Computed values

Calculations on the reaction CH3* + H* → CH2* + H2(g) (elimination from an adsorbed fragment; the group's H leaves with the other site's H, and its C atom bonds to that site) at an atom of a step's edge and a top atom bonded to it (Si-CH3 and C-H) on 4H-SiC(000-1) with bilayer-height steps and H termination away from the reaction site (surface supercell of 2.62 nm²) with r2SCAN+rVV10 yield an interatomic distance of the newly created C-C bond in the reaction product of 1.58 Å.